Simulation summary

Ru(0001)-supported Nb2 cluster, lowest in energy among the flat-lying isomers
functional: r2SCAN+rVV10
shortest intracluster Nb–Nb distance: 3.20 Å
d_min to surface Ru: 2.32 Å
Bader net charge on the supported cluster (positive = electron-deficient): 1.60 e
total Hirshfeld spin moment of the cluster: 0.0 μB
cluster adhesion energy referenced to the unrelaxed gas-phase cluster in its supported shape (positive means bound): 12.33 eV

a 3-atom Nb cluster on monolayer MoS2, lowest flat-lying form
functional: r2SCAN+rVV10
shortest intracluster Nb–Nb distance: 2.70 Å
d_min to surface S: 2.32 Å
Bader net charge on the supported cluster (positive = electron-deficient): 2.41 e
total Hirshfeld spin moment of the cluster: 0.5 μB
cluster adhesion energy referenced to the unrelaxed gas-phase cluster in its supported shape (positive means bound): 6.72 eV

Cu(111)-supported Nb2 cluster, lowest in energy among the flat-lying isomers
functional: r2SCAN+rVV10
shortest intracluster Nb–Nb distance: 2.13 Å
d_min to surface Cu: 2.52 Å
Bader net charge on the supported cluster (positive = electron-deficient): 0.90 e
total Hirshfeld spin moment of the cluster: 0.0 μB
cluster adhesion energy referenced to the unrelaxed gas-phase cluster in its supported shape (positive means bound): 5.65 eV

a 2-atom Nb cluster on monolayer WSe2, lowest flat-lying form
functional: r2SCAN+rVV10
shortest intracluster Nb–Nb distance: 2.19 Å
d_min to surface Se: 2.52 Å
Bader net charge on the supported cluster (positive = electron-deficient): 0.72 e
total Hirshfeld spin moment of the cluster: 0.4 μB
cluster adhesion energy referenced to the unrelaxed gas-phase cluster in its supported shape (positive means bound): 1.91 eV